crystal	symmetry	experimental value	method	result
BaSr2In2As4	C2/m	-	r2SCAN+rVV10	conduction-band density-of-states effective mass 0.78 m₀; conduction-band effective DOS at 300 K 1.7e+19 per cm³; energy distance from the lowest conduction band to the next 0.39 eV; effective mass of a hole (m*h) 0.41 m₀; mdh* 0.67 m₀; effective density of states in the valence band at 300 K 1.4e+19 per cm³
Li4MnSn2Se7	Cc	density 4.132 g/cm³ (monoclinic, 100 K, X-ray density)	r2SCAN+rVV10	energy above the ground-state hull 0.0 meV/atom; cohesive energy Ec 3.51 eV per atom; mass density 4.12 g/cm^3; DFT+SOC formation energy -0.948 eV per atom
Cu(O2)F	Pmn21	-	HSE06	theoretical energy gap 0.64 eV
Na2MgIrO4	P2/m	-	r²SCAN	average volume per atom 10.8 Å³/atom